Simulation summary

According to r2SCAN+rVV10, a film of Ba$_{2}$Bi$_{2}$O$_{5}$ (100) (P2$_{1}$/c) on ZnS (10-10) (P6$_{3}$mc) [4H polytype] has a work of separation of 0.528 J/m², a shortest distance across of 1.87 Å and an interface dipole of -0.984 eV.